Simulation summary

Formula & Symmetry & Case & Theory & Result \\
\hline
CaEuO2H2I2 & Cm & - & r²SCAN+U & Curie temperature 1.3 K; mean field temperature 1.8 K; Curie Weiss temperature 1.8 K; magnon bandwidth 0.21 meV; spin wave stiffness 0.68 meV Å²; exchange stiffness 0.01 pJ/m \\
Au2Ag3Sr8 & Cmmm & Au-197 Mossbauer data & r2SCAN & quadrupole splitting (Au) -0.24 mm/s; field gradient Vzz (Au) -2.19 ×10²¹ V/m²; field gradient's asymmetry (Au) 0.47 \\